{"formula": "Tl8TiO6", "sg": "R-3, rhombohedral", "xc": "r2SCAN+rVV10", "V/N [A^3/atom]": 21.0}
{"formula": "Ba8La4Cu3O6N6", "sg": "Immm", "xc": "r²SCAN", "incompressibility [GPa]": 79}
{"formula": "orthorhombic zinc germanium nitride", "sg": "Pna2_1, orthorhombic", "case": "(120)-oriented surface", "xc": "r²SCAN", "E_surf [J/m²]": 1.85}
{"formula": "Pb4ZrTiO12", "sg": "Cmmm, orthorhombic", "xc": "r2SCAN+rVV10", "magnetization M [μB per atom]": 0.00}
{"formula": "TiTa2ON4", "sg": "Cmcm, orthorhombic", "case": "(110)-oriented surface", "xc": "r²SCAN", "E_surf [J/m²]": 1.22}
{"formula": "Ba4SiSb4", "sg": "P4_2/nmc, tetragonal", "case": "hydrogen in an interstitial position", "xc": "r2SCAN, against HSE06's band edges", "donor ionization energy [eV]": 0.36, "acceptor transition level relative to the valence band maximum [eV]": 0.17, "min(ET − EV, EC − ET) for the deepest defect level [eV]": 0.17, "formation energy of H_i⁺ at the VBM [eV]": 0.78}
{"formula": "CsSiF5", "sg": "R3m", "case": "(01-18) surface", "xc": "r2SCAN+rVV10", "E_surf [J/m²]": 0.14}
{"formula": "Zn9B2N8", "sg": "P2_13, cubic", "xc": "r²SCAN", "V/N [A^3/atom]": 10.6}
{"formula": "BaSrCa4Ru8Si8", "sg": "P4/mmm, tetragonal", "xc": "r²SCAN", "V/N [A^3/atom]": 19.6}
{"formula": "MgNiN", "sg": "P42/mmc", "case": "(102) surface", "xc": "r²SCAN", "E_vac − EF [eV]": 3.72}
{"formula": "Mg2TaN3", "sg": "P21/c", "xc": "r²SCAN", "E_form [eV atom⁻¹]": -1.32}
{"formula": "Mo3Co2Si3", "sg": "Cmcm", "xc": "r²SCAN", "D_calc [g cm⁻³]": 7.88, "formation energy with respect to competing phases [meV/atom]": 90, "energy of cohesion [eV atom⁻¹]": 5.38, "Fermi-level density of states [per eV per atom]": 0.47}
{"formula": "Zr4Nb2C5As", "sg": "P6_3/mmc, hexagonal", "xc": "r²SCAN", "E_form [eV atom⁻¹]": -0.92}
{"formula": "BaCo2Al9", "sg": "P6/mmm, hexagonal", "xc": "r²SCAN", "modulus of rigidity [GPa]": 70, "elastic modulus (E) [GPa]": 166}
{"formula": "Ti7In2B12", "sg": "R-3m", "xc": "r²SCAN", "Wulff shape elongation": 1, "Wulff shape flatness": 8.44, "percentage area of the main crystallographic form in the equilibrium habit [%]": 80, "area-averaged γ of the equilibrium crystal shape (ECS) [J/m²]": 0.88, "sphericity (Wulff construction)": 0.49}
{"formula": "Hf5PbSnB8", "sg": "P3m1, trigonal", "xc": "GGA-PBEsol", "D_calc [g cm⁻³]": 11.57, "formation energy with respect to competing phases [meV/atom]": 53, "Fermi-level density of states [per eV per atom]": 0.17}